Q: What does LDA (VWN) give for layered LiTiS2 (space group P-3m1)?
A: The DOS near E$_F$ (about ±0.4 eV) is 0.460 states/eV per atom.

Task: estimate the PET-MAD-S 1.6 (machine-learned potential) result for Ba4AsSe3 (space group Pm-3m).
Answer: average volume per atom 37 Å3/atom

Q: What does r2SCAN+D3(BJ) give for monoclinic C$_4$H$_6$Te$_4$ (space group P2$_1$/c) (remark: doubtful: the cells may differ in a second way, such as a distortion that only some of them made, so their differences needn't come from the stated change)?
A: The Voigt–Reuss–Hill shear modulus is 10.23 GPa and the Young's modulus E in the Hill approximation is 26.11 GPa.

Task: estimate the DFT (PBEsol) result for Mo15Co (space group Pm-3m).
Answer: average volume per atom 15 Å3/atom